DFT (r2SCAN) gives orthorhombic SrAuInO4 (Pnna) a crystal density of 7.44 g/cm^3 and a cohesive energy of 4.40 eV per atom.
DFT (r2SCAN) gives trigonal MnAl2VSe5 (P3m1) an average volume per atom of 23.1 Å³ per atom.
r2SCAN+U predicts that LiCoBr2F (C2/m) has an E_f of -1.67 eV per atom.
r2SCAN+rVV10 gives orthorhombic Ga(CO3)F (Pnma) a magnetic moment of 0.00 μ_B/atom.
r2SCAN+rVV10 gives Ag6Au2Te3S (C2) an average volume per atom of 22.1 Å³ per atom.
r2SCAN+rVV10 predicts that triclinic Y2TaS5 (P-1) has a maximum local magnetic moment of 0.34 Bohr magnetons, a magnetisation μ0M of 0.00 T and an energy change from FM to the most stable non-FM ordering of -26 meV per magnetic atom.
r2SCAN+rVV10 predicts that hexagonal Ti2Nb7WSe16 (P-6m2) has an E_f of -1.09 eV per atom.
r2SCAN+rVV10 gives rhombohedral Li2Sn3S4 (R-3m) an average volume per atom of 21.7 Å³ per atom.
DFT (r2SCAN) predicts that tetragonal Pd3Te2 (P-421m) has an average volume per atom of 22.4 Å³ per atom.
DFT (r2SCAN) gives the orthorhombic VCr3Mn(100) surface (Cmmm) a γ_surf of 2.43 J m⁻².
DFT (r2SCAN) predicts that monoclinic W4Zn3 (C2/m) has an E_f of 0.03 eV per atom.
DFT (r2SCAN) predicts that the orthorhombic FeRu2RhAl5(010) surface (Cmcm) has a workfunction of 3.15 eV.
r2SCAN+U gives triclinic SrFe2SiO5 (P-1) an average volume per atom of 12.5 Å³ per atom.
DFT (r2SCAN) predicts that orthorhombic MnCoP2 (Pmc21) has a maximum local magnetic moment of 1.79 Bohr magnetons, a magnetisation μ0M of 0.00 T, an abs((N_↑ − N_↓)/(N_↑ + N_↓)) at EF of 0.00 % and an energy change from FM to the most stable non-FM ordering of -6 meV per magnetic atom.
r2SCAN+rVV10 gives ScNiZn3Bi4 (P1) a crystal density of 8.96 g/cm^3, an energy relative to competing phases of 67 meV atom⁻¹, a cohesive energy of 2.92 eV per atom and an electronic DOS g(EF) of 0.27 per eV per atom.
DFT (r2SCAN) predicts that monoclinic Ta3Ni2Ga (C2/m) has a crystal density of 13.90 g/cm^3, an energy relative to competing phases of -1 meV atom⁻¹, a cohesive energy of 6.33 eV per atom and an electronic DOS g(EF) of 0.71 per eV per atom.
DFT (r2SCAN) gives MgBeSi2 (P42/nmc) an average volume per atom of 15.8 Å³ per atom.
DFT (r2SCAN) gives tetragonal Zr2Mn5Sn3 (P4mm) a crystal density of 6.87 g/cm^3, an energy relative to competing phases of 109 meV atom⁻¹, a cohesive energy of 3.90 eV per atom and an electronic DOS g(EF) of 0.40 per eV per atom.
DFT (PBEsol) gives hexagonal VRuAs (P-62m) an average volume per atom of 14.1 Å³ per atom.
DFT (r2SCAN) gives monoclinic CaZn2O3 (Cc) an average volume per atom of 13.1 Å³ per atom.
DFT (r2SCAN) gives TaMo4C (P4/mmm) a computed band gap of 0.00 eV.
hybrid DFT (HSE06) predicts that TiReO4 (I41md) has an average altermagnetic spin splitting (HSE06) of 0.147 eV.
r2SCAN+rVV10 gives monoclinic ScBi3As4 (Pc) an average volume per atom of 26.3 Å³ per atom.
DFT (r2SCAN) gives Fe6PdCuAl8 (P4/mmm) an E_f of -0.31 eV per atom.